Simulation summary

Crystal & Symmetry & System & Theory & Remark & Result \\
\hline
Ba$_{3}$Pd$_{8}$Hg & R3m, no. 160 & $\mathrm{H_{i}}$ & DFT (r2SCAN) & - & binding energy (BE) of one additional H atom 0.45 eV; volume change on inserting one H atom 6.9 Å^3; net cell magnetic moment change ΔM for one added H atom 0.00 μB \\
Rb$_{2}$Li$_{2}$BaNiAs$_{2}$S$_{2}$ & Pmma, no. 51 & - & r2SCANh & - & magnetization M 0.00 μ_B/atom \\
CaGeB$_{2}$O$_{6}$ & C2/c, no. 15 & - & hybrid DFT (HSE06) & - & computed energy gap 5.86 eV \\
BaSc$_{2}$TiRu$_{2}$Ge & P4/nmm, no. 129 & - & DFT (r2SCAN) & - & computed energy gap 0.00 eV \\
BaLaMgWO$_{5}$N (112) surface & P1, no. 1 & - & DFT (r2SCAN) & - & surface energy σ 1.25 J m-2 \\
KBa$_{4}$Sr$_{3}$Bi$_{3}$Te$_{3}$ (21$\bar{3}$1) surface & R3, no. 146 & - & r2SCAN+rVV10 & may be polar & surface energy σ 0.66 J m-2 \\
SrScSb & P4/nmm, no. 129 & - & r2SCAN+rVV10 & - & crystal density 4.72 g/cm3; formation energy with respect to competing phases 60 meV/atom; E$_{coh}$ 3.94 eV per atom; density of states at the Fermi level 0.62 per eV per atom \\
ZnTiTeO$_{6}$ & P321, no. 150 & - & DFT (r2SCAN) & - & computed energy gap 2.71 eV \\
ZrNi$_{2}$Zn$_{3}$ & Imm2, no. 44 & - & DFT (r2SCAN) & - & modulus of rigidity (G) 62 GPa; elastic modulus 164 GPa \\
YCrF$_{6}$ & R$\bar{3}$, no. 148 & - & DFT (r2SCAN) & - & modulus of rigidity (G) 22 GPa; elastic modulus 39 GPa \\
Y$_{4}$Al$_{2}$O$_{9}$ & P2$_{1}$/c, no. 14 & - & HSEsol & - & magnetization M 0.00 μ_B/atom \\
Ga$_{2}$TiSe$_{4}$ & P3m1, no. 156 & - & hybrid DFT (HSE06) & - & computed lowest direct bandgap 0.83 eV; computed band-gap energy (incl. SOC) 0.46 eV; crystal density 4.48 g/cm3; formation energy with respect to competing phases 25 meV/atom \\
Hf15Ni29CdAl15 & I-4 & - & DFT (r2SCAN) & - & crystal density 9.71 g/cm3; E$_{coh}$ 5.36 eV per atom; density of states at the Fermi level 0.696 per eV per atom \\
Cd6Zn(SH)S6Cl & Pmn21 & - & r2SCAN+rVV10 & - & crystal density 4.43 g/cm3; formation energy with respect to competing phases 28 meV/atom; E$_{coh}$ 2.97 eV per atom \\
Th$_{2}$NS & R$\bar{3}$m, no. 166 & - & DFT (r2SCAN) & - & modulus of rigidity (G) 67 GPa; elastic modulus 174 GPa \\
cubic perovskite RbTaO$_{3}$ & - & - & DFT (PBEsol) & - & magnetization M 0.00 μ_B/atom \\